HfGe2 (space group Cmcm), (100) surface, 9.5 Å film by r2SCAN+SOC → calculated band gap 0.00 eV [experimental value: bulk HfGe2 (Cmcm): band gap = 0 eV (a metal, no gap)]